Computed values

With DFT-r2SCAN, we obtain for Mg₂Ir₃Al₉ (Cmcm, no. 63) an interband contribution to ε2 at 0.5 eV of 61, an interband contribution to ε2 at 0.75 eV of 48, an interband contribution to ε2 at 1 eV of 34, an interband contribution to ε2 at 1.25 eV of 28, an interband contribution to ε2 at 1.5 eV of 19 and an interband contribution to ε2 at 2 eV of 16.

With r2SCAN+U, we obtain for CuCdSnO₄ (Imma, no. 74) a volume of 12.8 Å3/atom.